With DFT-r2SCAN, we obtain for zincblende BAs a computed minimum vertical gap between the valence and conduction bands of 3.44 eV. Measurements on it find a smallest direct gap of 4.12 eV (298 K, ellipsometry).
With strained cells' stresses (r2SCAN+rVV10), we obtain for Be5Te3Se2 (I-4m2) a longitudinal modulus used as AMSET input of 131 GPa.